DFT results

Q: What does r2SCAN+rVV10 give for Sn2(OH)2Cl6·5H2O in C2/c?
A: The electron band mass is 0.80 mₑ.

Task: estimate the HSE06 result for BaCrF4 in I4/mcm.
Answer: calculated energy band gap 4.3 eV

Q: What does r2SCAN+rVV10 give for Tl2Ag2TiS4 in P42/mcm?
A: The centroid of the occupied Ti 3d PDOS (E_VBM = 0) is -2.69 eV, the S 3p PDOS per atom integrated over occupied states is 4.7 and the centroid of the occupied S 3p PDOS (E_VBM = 0) is -2.76 eV.

Task: estimate the r2SCAN result for Au13In2 in P-1.
Answer: mean Bader charge on gold atoms -0.15 e and mean Bader charge on indium atoms 0.94 e

Q: What does r2SCAN+rVV10 give for La4PtSeS2 in P2/m?
A: The elastic constant C46 is 13.0 GPa.

Task: estimate the r2SCAN result for ZrPdCu2 in Pmmn.
Answer: unscreened Drude plasma energy 3.88 eV, minimum unscreened plasma energy over polarizations 3.02 eV, first (lowest) plasmon energy 13.59 eV, solar absorptivity of the opaque material 46 %, T_vis of a 10 nm film 25 % and energy width ΔE of the hyperbolic window 0.00 eV

Q: What does r2SCAN give for MgNiCu4Zn2 in P4/mmm?
A: The reflectivity at 450 nm is 56 %, the reflectivity at 550 nm is 67 %, the reflectivity at 633 nm is 70 % and the reflectivity at 650 nm is 70 %.

Q: What does r2SCAN+rVV10 give for C12H24INaO6 in R-3?
A: The ΔE_f is -0.4 eV atom⁻¹.

Task: estimate the r2SCAN+rVV10 result for NaNdSeS in R3m.
Answer: ΔE_f -2.0 eV atom⁻¹

Q: What does r2SCAN give for PdAgGa4 in Fddd?
A: The unscreened Drude plasma energy is 7.15 eV, the minimum unscreened plasma energy over polarizations is 6.70 eV, the first (lowest) plasmon energy is 13.88 eV, the Q_LSP (−ε′/ε″) at 633 nm is 0.29, the solar absorptivity of the opaque material is 29 % and the T_vis of a 10 nm film is 15 %.

Q: What does r2SCAN give for Ir7Zn in Fm-3m?
A: The interband imaginary permittivity ε″ at 0.5 eV is 162, the interband imaginary permittivity ε″ at 0.75 eV is 89, the interband imaginary permittivity ε″ at 1 eV is 61, the interband imaginary permittivity ε″ at 1.25 eV is 47, the interband imaginary permittivity ε″ at 1.5 eV is 39 and the interband imaginary permittivity ε″ at 2 eV is 29.

Task: estimate the r2SCAN result for γ''-NbNi3 in I4/mmm.
Answer: nearest-neighbour bond length d(Nb–Ni) 2.55 angstrom and Ni–Ni nearest-neighbor distance 2.55 angstrom

Q: What does r2SCAN give for Y2RuAuAl4 in Amm2?
A: The shear modulus is 49.9 GPa, the Young's modulus is 127 GPa, the negative ratio of transverse to axial strain is 0.28, the density is 6.27 g/cc, the modulus of hydrostatic compression is 91.8 GPa and the universal elastic anisotropy index is 0.67.

Task: estimate the HSE06 result for SrPuCl4 in C2/c.
Answer: calculated direct gap E_g^dir 1.48 eV

Task: estimate the r2SCAN result for IrGaSn in I4/mmm.
Answer: mean Bader charge on iridium atoms -1.27 e, mean Bader charge on gallium atoms 0.54 e and mean Bader charge on tin atoms 0.74 e

Q: What does r2SCAN give for Ti10Ge3As3 in P-62m?
A: The mean Bader charge on titanium atoms is 1.11 e, the mean Bader charge on germanium atoms is -1.85 e and the mean Bader charge on arsenic atoms is -1.83 e.